DFT results

With scalar-relativistic r2SCAN, we obtain for a free pair of neutral selenium and xenon atoms (lowest electronic state found) a highest occupied orbital eigenvalue εH at 3.5 Å of -5.84 eV.

With scalar-relativistic r2SCAN, we obtain for a free pair of neutral iron and lead atoms (lowest electronic state found) a highest occupied orbital eigenvalue εH at 0.8 Å of -4.60 eV, a highest occupied orbital eigenvalue εH at 0.9 Å of -4.71 eV, a highest occupied orbital eigenvalue εH at 1 Å of -5.29 eV, a highest occupied orbital eigenvalue εH at 1.1 Å of -5.01 eV, a highest occupied orbital eigenvalue εH at 1.2 Å of -4.76 eV and a highest occupied orbital eigenvalue εH at 1.3 Å of -4.42 eV.

Calculations on a free pair of neutral germanium and xenon atoms (lowest electronic state found) with scalar-relativistic r2SCAN yield a highest occupied orbital eigenvalue εH at 0.7 Å of -3.17 eV, a highest occupied orbital eigenvalue εH at 0.8 Å of -3.17 eV, a highest occupied orbital eigenvalue εH at 0.9 Å of -3.21 eV, a highest occupied orbital eigenvalue εH at 1 Å of -3.32 eV, a highest occupied orbital eigenvalue εH at 1.1 Å of -3.43 eV and a highest occupied orbital eigenvalue εH at 1.2 Å of -3.52 eV.

Calculations on an isolated pair of neutral Sn and Bi atoms (lowest electronic state found) with scalar-relativistic r2SCAN yield a highest occupied orbital eigenvalue εH at 0.9 Å of -2.49 eV, a highest occupied orbital eigenvalue εH at 1 Å of -2.17 eV, a highest occupied orbital eigenvalue εH at 1.1 Å of -2.50 eV, a highest occupied orbital eigenvalue εH at 1.2 Å of -2.99 eV, a highest occupied orbital eigenvalue εH at 1.3 Å of -3.48 eV and a highest occupied orbital eigenvalue εH at 1.4 Å of -3.91 eV.

With scalar-relativistic r2SCAN, we obtain for a free pair of neutral palladium and iridium atoms (lowest electronic state found) a highest occupied orbital eigenvalue εH at 0.4 Å of -4.68 eV, a highest occupied orbital eigenvalue εH at 0.45 Å of -3.93 eV, a highest occupied orbital eigenvalue εH at 0.5 Å of -4.80 eV, a highest occupied orbital eigenvalue εH at 0.6 Å of -4.94 eV, a highest occupied orbital eigenvalue εH at 0.7 Å of -5.03 eV and a highest occupied orbital eigenvalue εH at 0.8 Å of -4.99 eV.

Calculations on a free pair of neutral aluminum and lanthanum atoms (lowest electronic state found) with scalar-relativistic r2SCAN yield a highest occupied orbital eigenvalue εH at 0.25 Å of -2.95 eV, a highest occupied orbital eigenvalue εH at 0.3 Å of -3.17 eV, a highest occupied orbital eigenvalue εH at 0.35 Å of -2.84 eV, a highest occupied orbital eigenvalue εH at 0.4 Å of -3.05 eV, a highest occupied orbital eigenvalue εH at 0.45 Å of -3.06 eV and a highest occupied orbital eigenvalue εH at 0.5 Å of -3.10 eV.

With scalar-relativistic r2SCAN, we obtain for a free pair of neutral aluminum and technetium atoms (lowest electronic state found) a highest occupied orbital eigenvalue εH at 0.5 Å of -5.15 eV, a highest occupied orbital eigenvalue εH at 0.6 Å of -4.56 eV, a highest occupied orbital eigenvalue εH at 0.7 Å of -4.80 eV, a highest occupied orbital eigenvalue εH at 0.8 Å of -4.16 eV, a highest occupied orbital eigenvalue εH at 0.9 Å of -4.54 eV and a highest occupied orbital eigenvalue εH at 1 Å of -4.25 eV.

With scalar-relativistic r2SCAN, we obtain for an isolated pair of neutral Co and Pt atoms (lowest electronic state found) a highest occupied orbital eigenvalue εH at 0.35 Å of -4.75 eV, a highest occupied orbital eigenvalue εH at 0.4 Å of -5.28 eV, a highest occupied orbital eigenvalue εH at 0.45 Å of -5.29 eV, a highest occupied orbital eigenvalue εH at 0.5 Å of -5.20 eV, a highest occupied orbital eigenvalue εH at 0.6 Å of -4.77 eV and a highest occupied orbital eigenvalue εH at 0.7 Å of -4.70 eV.

With scalar-relativistic r2SCAN, we obtain for a free pair of neutral lithium and boron atoms (lowest electronic state found) a highest occupied orbital eigenvalue εH at 0.6 Å of -6.41 eV, a highest occupied orbital eigenvalue εH at 0.7 Å of -6.20 eV, a highest occupied orbital eigenvalue εH at 0.8 Å of -6.14 eV, a highest occupied orbital eigenvalue εH at 0.9 Å of -6.22 eV, a highest occupied orbital eigenvalue εH at 1 Å of -5.97 eV and a highest occupied orbital eigenvalue εH at 1.1 Å of -5.46 eV.

Calculations on an isolated pair of neutral Zn and Cd atoms (lowest electronic state found) with scalar-relativistic r2SCAN yield a highest occupied orbital eigenvalue εH at 0.35 Å of -6.62 eV, a highest occupied orbital eigenvalue εH at 0.4 Å of -6.95 eV, a highest occupied orbital eigenvalue εH at 0.45 Å of -6.40 eV, a highest occupied orbital eigenvalue εH at 0.5 Å of -5.71 eV, a highest occupied orbital eigenvalue εH at 0.6 Å of -4.95 eV and a highest occupied orbital eigenvalue εH at 0.7 Å of -5.28 eV.

With scalar-relativistic r2SCAN, we obtain for an isolated pair of neutral Ti and Cr atoms (lowest electronic state found) a highest occupied orbital eigenvalue εH at 1.1 Å of -2.73 eV, a highest occupied orbital eigenvalue εH at 1.2 Å of -2.20 eV, a highest occupied orbital eigenvalue εH at 1.3 Å of -3.13 eV, a highest occupied orbital eigenvalue εH at 1.4 Å of -3.31 eV, a highest occupied orbital eigenvalue εH at 1.5 Å of -3.20 eV and a highest occupied orbital eigenvalue εH at 1.6 Å of -2.95 eV.

With scalar-relativistic r2SCAN, we obtain for a free pair of neutral hydrogen and platinum atoms (lowest electronic state found) a highest occupied orbital eigenvalue εH at 0.07 Å of -6.20 eV, a highest occupied orbital eigenvalue εH at 0.1 Å of -6.22 eV, a highest occupied orbital eigenvalue εH at 0.125 Å of -6.23 eV, a highest occupied orbital eigenvalue εH at 0.15 Å of -6.24 eV, a highest occupied orbital eigenvalue εH at 0.2 Å of -6.25 eV and a highest occupied orbital eigenvalue εH at 0.25 Å of -6.26 eV.

With scalar-relativistic r2SCAN, we obtain for a free pair of neutral oxygen and gallium atoms (lowest electronic state found) a highest occupied orbital eigenvalue εH at 0.9 Å of -3.03 eV, a highest occupied orbital eigenvalue εH at 1 Å of -4.36 eV, a highest occupied orbital eigenvalue εH at 1.1 Å of -5.37 eV, a highest occupied orbital eigenvalue εH at 1.2 Å of -6.05 eV, a highest occupied orbital eigenvalue εH at 1.3 Å of -6.50 eV and a highest occupied orbital eigenvalue εH at 1.4 Å of -6.83 eV.

Calculations on a free pair of neutral aluminum and thallium atoms (lowest electronic state found) with scalar-relativistic r2SCAN yield a highest occupied orbital eigenvalue εH at 1.2 Å of -5.64 eV, a highest occupied orbital eigenvalue εH at 1.3 Å of -5.67 eV, a highest occupied orbital eigenvalue εH at 1.4 Å of -5.50 eV, a highest occupied orbital eigenvalue εH at 1.5 Å of -5.36 eV, a highest occupied orbital eigenvalue εH at 1.6 Å of -5.23 eV and a highest occupied orbital eigenvalue εH at 1.8 Å of -4.97 eV.

Calculations on an isolated pair of neutral P and As atoms (lowest electronic state found) with scalar-relativistic r2SCAN yield a highest occupied orbital eigenvalue εH at 0.5 Å of -2.52 eV, a highest occupied orbital eigenvalue εH at 0.6 Å of -2.47 eV, a highest occupied orbital eigenvalue εH at 0.7 Å of -2.93 eV, a highest occupied orbital eigenvalue εH at 0.8 Å of -3.37 eV, a highest occupied orbital eigenvalue εH at 0.9 Å of -3.70 eV and a highest occupied orbital eigenvalue εH at 1 Å of -4.08 eV.

Calculations on an isolated pair of neutral Mg and Au atoms (lowest electronic state found) with scalar-relativistic r2SCAN yield a highest occupied orbital eigenvalue εH at 1.2 Å of -3.80 eV, a highest occupied orbital eigenvalue εH at 1.3 Å of -3.78 eV, a highest occupied orbital eigenvalue εH at 1.4 Å of -3.82 eV, a highest occupied orbital eigenvalue εH at 1.5 Å of -3.87 eV, a highest occupied orbital eigenvalue εH at 1.6 Å of -3.94 eV and a highest occupied orbital eigenvalue εH at 1.8 Å of -4.08 eV.

With scalar-relativistic r2SCAN, we obtain for a free pair of neutral bromine and iodine atoms (lowest electronic state found) a highest occupied orbital eigenvalue εH at 2.2 Å of -6.34 eV and a highest occupied orbital eigenvalue εH at 2.4 Å of -6.67 eV.

Calculations on an isolated pair of neutral K and Te atoms (lowest electronic state found) with scalar-relativistic r2SCAN yield a highest occupied orbital eigenvalue εH at 1.2 Å of -2.08 eV, a highest occupied orbital eigenvalue εH at 1.3 Å of -3.00 eV, a highest occupied orbital eigenvalue εH at 1.4 Å of -2.99 eV, a highest occupied orbital eigenvalue εH at 1.5 Å of -2.99 eV, a highest occupied orbital eigenvalue εH at 1.6 Å of -3.02 eV and a highest occupied orbital eigenvalue εH at 1.8 Å of -3.18 eV.

With scalar-relativistic r2SCAN, we obtain for a free pair of neutral boron and nitrogen atoms (lowest electronic state found) a highest occupied orbital eigenvalue εH at 0.25 Å of -3.75 eV, a highest occupied orbital eigenvalue εH at 0.3 Å of -4.14 eV, a highest occupied orbital eigenvalue εH at 0.35 Å of -4.53 eV, a highest occupied orbital eigenvalue εH at 0.4 Å of -4.87 eV, a highest occupied orbital eigenvalue εH at 0.45 Å of -5.16 eV and a highest occupied orbital eigenvalue εH at 0.5 Å of -5.40 eV.

Calculations on an isolated pair of neutral B and Sn atoms (lowest electronic state found) with scalar-relativistic r2SCAN yield a highest occupied orbital eigenvalue εH at 0.125 Å of -1.34 eV, a highest occupied orbital eigenvalue εH at 0.15 Å of -6.28 eV, a highest occupied orbital eigenvalue εH at 0.2 Å of -6.72 eV, a highest occupied orbital eigenvalue εH at 0.25 Å of -6.81 eV, a highest occupied orbital eigenvalue εH at 0.3 Å of -6.92 eV and a highest occupied orbital eigenvalue εH at 0.35 Å of -6.99 eV.

With scalar-relativistic r2SCAN, we obtain for a free pair of neutral potassium and bismuth atoms (lowest electronic state found) a highest occupied orbital eigenvalue εH at 0.3 Å of -4.45 eV, a highest occupied orbital eigenvalue εH at 0.35 Å of -4.38 eV, a highest occupied orbital eigenvalue εH at 0.4 Å of -3.42 eV, a highest occupied orbital eigenvalue εH at 0.45 Å of -2.91 eV, a highest occupied orbital eigenvalue εH at 0.5 Å of -2.93 eV and a highest occupied orbital eigenvalue εH at 0.6 Å of -3.18 eV.

With scalar-relativistic r2SCAN, we obtain for a free pair of neutral rubidium and tantalum atoms (lowest electronic state found) a highest occupied orbital eigenvalue εH at 2.4 Å of -2.90 eV, a highest occupied orbital eigenvalue εH at 2.6 Å of -2.81 eV and a highest occupied orbital eigenvalue εH at 2.8 Å of -2.66 eV.

Calculations on a free pair of neutral fluorine and rhodium atoms (lowest electronic state found) with scalar-relativistic r2SCAN yield a highest occupied orbital eigenvalue εH at 0.5 Å of -5.20 eV, a highest occupied orbital eigenvalue εH at 0.6 Å of -5.32 eV, a highest occupied orbital eigenvalue εH at 0.7 Å of -5.09 eV, a highest occupied orbital eigenvalue εH at 0.8 Å of -4.84 eV, a highest occupied orbital eigenvalue εH at 0.9 Å of -4.64 eV and a highest occupied orbital eigenvalue εH at 1 Å of -4.52 eV.

Calculations on a free pair of neutral strontium and iodine atoms (lowest electronic state found) with scalar-relativistic r2SCAN yield a highest occupied orbital eigenvalue εH at 0.35 Å of -4.03 eV, a highest occupied orbital eigenvalue εH at 0.4 Å of -3.73 eV, a highest occupied orbital eigenvalue εH at 0.45 Å of -4.04 eV, a highest occupied orbital eigenvalue εH at 0.5 Å of -4.54 eV, a highest occupied orbital eigenvalue εH at 0.6 Å of -4.10 eV and a highest occupied orbital eigenvalue εH at 0.7 Å of -3.40 eV.